First-principles data

Calculations on nonpolar layered hexagonal ZnO in which the layers are held flat, sodium substitutes for 8.33% of the cations and 4.17% of the oxygen sites are left empty to compensate (stress-free, one quasi-random Zn44Na4O46 cell) with DFT (PBEsol) (remark: not checked against measurements) yield a total energy difference with respect to the wurtzite phase of 95.7 meV per formula unit.

Calculations on rs-AlN with 4.17 cation% Be and 4.17 cation% Ge (stress-free, one quasi-random Al44Be2Ge2N48 cell) with DFT (r2SCAN) (remark: the same calculation in r2SCAN+rVV10 missed its lab check) yield a total energy difference with respect to the wurtzite phase of 399.6 meV per formula unit.